Calculated properties

When a C atom (in a molecule with no bond to the surface; bonded to H and 2 N; C-N 1.33 Å) of intact adsorbed 1,2,4-triazole on α-cristobalite SiO2(101) with 4.9 Q³ silanols/nm² (surface coverage 0.61 nm⁻²) is calculated with PBEsol ΔSCF on r2SCAN+rVV10 geometries (remark: its lab check passed, but had no case like this), the C 1s core-level binding energy (CLBE, from the surface's pre-adsorption vacuum level, aligned to one measured peak) is 292.93 eV.